Simulation summary

At the AFQMC on cohesion (with the RPA's size correction) level, defect chalcopyrite ZnGa2Se4 (space group I-4) shows an atomisation energy per atom calculated with AFQMC of 3.31 eV/atom and a proportion of the cohesion energy arising from correlation effects of 42 %. Experiment gives LiI (Fm-3m) a cohesive energy of 129.7 kcal/mol (298 K). According to AFQMC on cohesion (with the RPA's size correction), LiI (space group P63mc) has an atomisation energy per atom calculated with AFQMC of 2.95 eV/atom and a proportion of the cohesion energy arising from correlation effects of 28 %.